{"compound": "magnesium manganese nitride (Mg3Mn2N4)", "space_group": "Pmmn", "method": "hybrid DFT (HSE06)", "enthalpy of formation [eV per atom]": -0.57}
{"compound": "sodium nickel oxide (Na3Ni2O6)", "space_group": "C2/m", "method": "DFT (r2SCAN)", "largest atom-resolved magnetic moment [μ_B]": 0.13, "net magnetization [T]": 0.10, "FM stabilisation energy against the most favourable competing order [meV per magnetic atom]": 35}
{"compound": "LiFeSeS", "space_group": "Pna21", "method": "r2SCAN+rVV10", "atomic volume [Å³ per atom]": 21.2}
{"compound": "Ti4Ni4Si7", "space_group": "I4/mmm", "method": "DFT (r2SCAN)", "compression modulus [GPa]": 184}